First-principles data

Q: What does transition-state theory on r2SCAN+rVV10 give for the reaction Si-O + HF → Si-F + H-O of one molecule with one Si-O bond in fluorosilicate glass (SiOF) with 7 atomic percent fluorine (model composition Si36F8O68) (at one Si–O–Si linkage of 123°, 1.63 Å breaking bond selected for a low-energy final state, target Si bonded to 4 O, leaving O to 2 Si) (remark: not checked against measurements; the glass is a bond-switching model; no tunnelling or back reaction)?
A: The log10 of the prefactor in s⁻¹ (including the zero-point term, 25 °C) is 13.5, the log10 of the rate constant in s⁻¹ (once the molecule is beside the bond, 400 °C) is 3.9, the log10 of the rate per bond in s⁻¹ (in equilibrium with the gas at 1 bar, 400 °C) is 0.1, the log10 of the prefactor in s⁻¹ (including the zero-point term, 400 °C) is 12.7, the log10 of the rate constant in s⁻¹ (once the molecule is beside the bond, 900 °C) is 7.4 and the log10 of the rate per bond in s⁻¹ (in equilibrium with the gas at 1 bar, 900 °C) is 2.5.

Task: estimate the transition-state theory on r2SCAN+rVV10 result for the reaction Si-CH3 + H2 → Si-H + CH4 of one molecule with one Si-CH3 bond in hydrogenated amorphous silicon carbonitride (a-SiCN:H, 39 at.% H, Si36N22C28H54 cell) (one site picked for a low-lying TS, d(Si–C) = 1.86 Å, attacked Si bound to 3 N + 1 C, leaving C to 3 H + 1 Si, ∠Si–C–X = 109°, 112°, 113°) (remark: not checked against measurements; the glass is a bond-switching model; other bonds change too; no tunnelling or back reaction).
Answer: log10 of the prefactor in s⁻¹ (including the zero-point term, 25 °C) 8.4, log10 of the rate constant in s⁻¹ (once the molecule is beside the bond, 400 °C) -11.3, log10 of the rate per bond in s⁻¹ (in equilibrium with the gas at 1 bar, 400 °C) -13.0, log10 of the prefactor in s⁻¹ (including the zero-point term, 400 °C) 8.6, log10 of the rate constant in s⁻¹ (once the molecule is beside the bond, 900 °C) -3.0 and log10 of the rate per bond in s⁻¹ (in equilibrium with the gas at 1 bar, 900 °C) -4.6

Q: What does transition-state theory on r2SCAN+rVV10 give for the reaction Si-O + H2O → Si-OH + H-O of one molecule with one Si-O bond in ordinary-density a-SiO2 constructed with a bond-switching algorithm (single typical site: bond length 1.6 Å, Si under attack with 4 O neighbors, departing O with 2 Si neighbors and a bond angle of 156°) (remark: not checked against measurements; the glass is a bond-switching model; no tunnelling or back reaction)?
A: The log10 of the prefactor in s⁻¹ (including the zero-point term, 25 °C) is 12.9, the log10 of the rate constant in s⁻¹ (once the molecule is beside the bond, 400 °C) is -3.5, the log10 of the rate per bond in s⁻¹ (in equilibrium with the gas at 1 bar, 400 °C) is -6.8, the log10 of the prefactor in s⁻¹ (including the zero-point term, 400 °C) is 12.1, the log10 of the rate constant in s⁻¹ (once the molecule is beside the bond, 900 °C) is 2.9 and the log10 of the rate per bond in s⁻¹ (in equilibrium with the gas at 1 bar, 900 °C) is -1.8.

Task: estimate the transition-state theory on r2SCAN+rVV10 result for the reaction Si-O + NH3 → Si-NH2 + H-O of one molecule with one Si-O bond in organosilicate glass (SiCOH) with one methyl group to three Si (modelled as Si30C10O55H30) (at one 1.61 Å bond picked as typical, with the attacked Si bonded to 4 O, and the leaving O to 2 Si at an angle of 132° to the bond) (remark: not checked against measurements; the glass is a bond-switching model; no tunnelling or back reaction).
Answer: log10 of the prefactor in s⁻¹ (including the zero-point term, 900 °C) 11.3

Q: What does transition-state theory on r2SCAN+rVV10 give for the reaction Si-O + HBr → Si-Br + H-O of one molecule with one Si-O bond in organosilicate glass (SiCOH) with 25% of the bridging O atoms replaced by CH2 (Si32C16O48H32 supercell) (at one Si–O–Si linkage of 131°, 1.62 Å breaking bond selected for a low-energy final state, target Si bonded to 4 O, leaving O to 2 Si) (remark: not checked against measurements; the glass is a bond-switching model; the highest of 2 saddles; rough, as the saddle's unstable mode wasn't resolved; no tunnelling or back reaction)?
A: The log10 of the prefactor in s⁻¹ (including the zero-point term, 900 °C) is 11.1.

Task: estimate the transition-state theory on r2SCAN+rVV10 result for the reaction Si-O + HF → Si-F + H-O of one molecule with one Si-O bond in hydrogen-free silicon oxycarbide glass with 9 atomic percent carbon (simulated as Si42C10O64) (single typical site: bond length 1.61 Å, Si under attack with 4 O neighbors, departing O with 2 Si neighbors and a bond angle of 122°) (remark: not checked against measurements; the glass is a bond-switching model; the attacked bond doesn't fully break; no tunnelling or back reaction).
Answer: log10 of the prefactor in s⁻¹ (including the zero-point term, 900 °C) 12.2

Task: estimate the transition-state theory on r2SCAN+rVV10 result for the reaction Si-O + H2 → Si-H + H-O of one molecule with one Si-O bond in amorphous SiO2 with one OH group to six Si (modelled as Si36O75H6) (at one 1.61 Å bond picked as typical, with the attacked Si bonded to 4 O, and the leaving O to 2 Si at an angle of 157° to the bond) (remark: not checked against measurements; the glass is a bond-switching model; no tunnelling or back reaction).
Answer: log10 of the prefactor in s⁻¹ (including the zero-point term, 900 °C) 11.4

Task: estimate the transition-state theory on r2SCAN+rVV10 result for the reaction B-O + NH3 → B-NH2 + H-O of one molecule with one B-O bond in B- and P-doped silica glass with B:P:Si = 3:2:14 (simulated as Si28B6P4O75) (local environment of one typical 1.35 Å bond: 3 O around the attacked B, 1 B and 1 Si around the departing O, with a 149° bond angle at the latter) (remark: not checked against measurements; the glass is a bond-switching model; other bonds change too; includes the molecule's move from another atom, where it may react more easily; no tunnelling or back reaction).
Answer: log10 of the prefactor in s⁻¹ (including the zero-point term, 25 °C) 15.7, log10 of the rate constant in s⁻¹ (once the molecule is beside the bond, 400 °C) 1.1, log10 of the prefactor in s⁻¹ (including the zero-point term, 400 °C) 14.3, log10 of the rate constant in s⁻¹ (once the molecule is beside the bond, 900 °C) 6.3 and log10 of the prefactor in s⁻¹ (including the zero-point term, 900 °C) 13.9